First-principles data

SCAN+rVV10 gives Ni5GaSe8 (I-4m2) an electronic DOS in a window of about ±0.4 eV centered on the Fermi energy of 0.600 states/eV per atom.
DFT (r2SCAN) predicts that Ru substituting for Co in B2 CoAl (Pm-3m) (1 in 16) has an electronic DOS in a window of about ±0.4 eV centered on the Fermi energy of 0.366 states/eV per atom.
HISS predicts that the neutral point defect N_i in triclinic Nb3Rh7 (P-1, No. 2) (30-atom simulation cell) has an electronic DOS in a window of about ±0.4 eV centered on the Fermi energy of 0.437 states/eV per atom.
DFT (PBEsol) gives monoclinic RhSn4 (C2/m, No. 12) an electronic DOS in a window of about ±0.4 eV centered on the Fermi energy of 0.405 states/eV per atom.
v2-sregTM predicts that a neutral N interstitial in Hf2Ga2Al (Fdd2) (30-atom cell) has an electronic DOS in a window of about ±0.4 eV centered on the Fermi energy of 0.402 states/eV per atom.
HISS gives the point defect Hf_Sc (next to 4 Cu, 7 Ga and 4 Sc) in orthorhombic Sc3Cu2Ga3 (Cmcm, No. 63) (1-in-18 replacement) an electronic DOS in a window of about ±0.4 eV centered on the Fermi energy of 0.369 states/eV per atom.
DFT (r2SCAN) gives the point defect Fe_Ni in monoclinic Pt3Ni2CuAl6 (P2/m, No. 10) (1-in-4 replacement) an electronic DOS in a window of about ±0.4 eV centered on the Fermi energy of 0.334 states/eV per atom, a spin polarization ratio near the Fermi energy of -1.51 % and a largest on-site spin moment of 1.614 μ_B.
hybrid DFT (HSE06) predicts that a neutral Pd-on-Mg antisite (next to 7 Mg and 7 Pd) in Mg4Pd3 (R-3) (28-atom cell) has an electronic DOS in a window of about ±0.4 eV centered on the Fermi energy of 0.330 states/eV per atom.
DFT (r2SCAN) gives the point defect Y_Ba in tetragonal Ba2SrInO (P4/mmm, No. 123) (1-in-12 replacement) an electronic DOS in a window of about ±0.4 eV centered on the Fermi energy of 0.586 states/eV per atom.
WC gives the neutral point defect Au_Sn in tetragonal Au2CuSnTe4 (I-42m, No. 121) (32-atom simulation cell) an electronic DOS in a window of about ±0.4 eV centered on the Fermi energy of 0.479 states/eV per atom.
DFT (PBEsol) gives the point defect Ge_Ga (site 1 of 2) in tetragonal FeIr4ZnGa2 (P4/mmm, No. 123) (1-in-8 replacement) (remark: doubtful: the average over energy may be far from the value at the Fermi level itself, and can even change the other way) an electronic DOS in a window of about ±0.4 eV centered on the Fermi energy of 0.465 states/eV per atom and a spin polarization ratio near the Fermi energy of -43.03 %.
OFR2 predicts that Nb9AlB17 (C2/m) (far pair) has an electronic DOS in a window of about ±0.4 eV centered on the Fermi energy of 0.351 states/eV per atom.